DFT results

## FeLa2LiO6 in #148, Ru replacing Li (RuLi), substituted fraction x = 1/4
r2SCAN+rVV10 results
remark: not the ground state
net spin magnetic moment per cell: 17 μB
largest on-site spin moment: 3.184 μB

## hcp Ni in P63/mmc
r2SCAN meta-GGA results
net spin magnetic moment per cell: 23.98 μB
largest on-site spin moment: 0.684 μB
experimental value: Ni (fcc, Fm-3m): ordered moment 0.6 μB (for Ni, 0 K, neutron diffraction)

## F6PdSr in #166, O replacing F (OF), substituted fraction x = 1/24
GGA-PBEsol results
net spin magnetic moment per cell: 1 μB
largest on-site spin moment: 0.677 μB

## Y2CrMnO6 in P21/c, neutral Cr-on-Y antisite, 40-atom cell
r2SCAN meta-GGA results
remark: not the ground state
net spin magnetic moment per cell: 31 μB
largest on-site spin moment: 3.442 μB

## ReO3-type O3W, Ir replacing W (IrW), substituted fraction x = 1/8
MS0 results
remark: doubtful: the moment doesn't fit the electron count, so bands are partly filled on this k-mesh
net spin magnetic moment per cell: 2.333 μB
largest on-site spin moment: 0.964 μB

## CMn2Sc2Si2 in #139, neutral interstitial Sc (Sc(i)), 35-atom simulation cell
SOGGA11 results
remark: doubtful
net spin magnetic moment per cell: 5.041 μB

## MnIn2HfO6 in R3, neutral Hf-on-Mn antisite, 40-atom cell
GGA-PBEsol results
net spin magnetic moment per cell: 15 μB
largest on-site spin moment: 4.307 μB

## Ca2HgBr6 in C2/m, neutral Ca vacancy, 27-atom cell
r2SCAN+D4 results
net spin magnetic moment per cell: 2 μB
largest on-site spin moment: 0.337 μB

## AgCu4F8 in C2/m, neutral Ag-on-Cu antisite (site 1 of 2), 26-atom cell
DFT-LDA results
net spin magnetic moment per cell: 4.516 μB
largest on-site spin moment: 0.574 μB

## Mo2STe3 in #187, neutral interstitial S (S(i)), 48-atom simulation cell
r2SCAN meta-GGA results
remark: doubtful
net spin magnetic moment per cell: 0.125 μB
largest on-site spin moment: 0.082 μB

## thortveitite (O7Sc2Si2), Li replacing Sc (LiSc), substituted fraction x = 1/8
vdW-DF-cx results
net spin magnetic moment per cell: 2 μB
largest on-site spin moment: 0.569 μB

## CsF4Fe in #129, neutral Fe vacancy defect (VFe), 24-atom simulation cell
SCAN+rVV10 results
remark: not the ground state
net spin magnetic moment per cell: 14 μB
largest on-site spin moment: 4.293 μB

## Cl4GeMn in #12, neutral Ge on the Mn site (GeMn), 36-atom simulation cell
r2SCAN meta-GGA results
net spin magnetic moment per cell: 25 μB
largest on-site spin moment: 4.533 μB

## GaInSeTe in #160, neutral In vacancy defect (VIn) (next to 1 Ga and 3 Te), 32-atom simulation cell
r2SCAN+D3(BJ) results
remark: doubtful: the moment doesn't fit the electron count, so bands are partly filled on this k-mesh
net spin magnetic moment per cell: 0.684 μB
largest on-site spin moment: 0.133 μB

## alpha-PbO in P4/nmm, Ir substituting for Pb, 1 in 16
r2SCAN meta-GGA results
net spin magnetic moment per cell: 1 μB

## AlGa4InSb6 in #3, neutral Sb vacancy defect (VSb) (next to 4 Ga), 24-atom simulation cell
r2SCAN+rVV10 results
remark: doubtful
net spin magnetic moment per cell: 0.251 μB
largest on-site spin moment: 0.021 μB

## Ca5MnSe6 in C2/m, As substituting for Se (site 2 of 2), 1 in 18
DFT-LDA results
net spin magnetic moment per cell: 14 μB
largest on-site spin moment: 4.733 μB

## inverse perovskite Ba3OSi, neutral Cu in an interstitial position (Cu(i)), 40-atom simulation cell
r2SCAN+D3(BJ)-ATM results
remark: doubtful
net spin magnetic moment per cell: 0.000 μB
largest on-site spin moment: 0.000 μB

## BiGaO2S in #99, As replacing S (AsS), substituted fraction x = 1/6
GGA-PBEsol results
net spin magnetic moment per cell: 0.999 μB
largest on-site spin moment: 0.258 μB

## GeS2Se4Sn2 in #12, Bi replacing Sn (BiSn), substituted fraction x = 1/6
DFT-LDA results
remark: doubtful
net spin magnetic moment per cell: 0.002 μB
largest on-site spin moment: 0.000 μB

## Al2HgS4 in #82, Cd replacing Al (CdAl) (site 1 of 2), substituted fraction x = 1/10
r2SCAN meta-GGA results
net spin magnetic moment per cell: 1 μB
largest on-site spin moment: 0.100 μB

## tetragonal LiLa2AuO2Te2 in P-4m2, No. 115, neutral Au-on-Te antisite, 32-atom simulation cell
r2SCAN meta-GGA results
remark: doubtful
net spin magnetic moment per cell: 0.334 μB
largest on-site spin moment: 0.026 μB

## GaInSSe in #160, Co replacing In (CoIn) (next to 1 Ga and 3 S), 25% Co doping
rVV10 results
remark: doubtful: the moment doesn't fit the electron count, so bands are partly filled on this k-mesh
net spin magnetic moment per cell: 1.188 μB
largest on-site spin moment: 0.941 μB

## S3Ti in #11, Co replacing Ti (CoTi), substituted fraction x = 1/8
rVV10 results
remark: doubtful: the moment doesn't fit the electron count, so bands are partly filled on this k-mesh
net spin magnetic moment per cell: 0.889 μB
largest on-site spin moment: 0.412 μB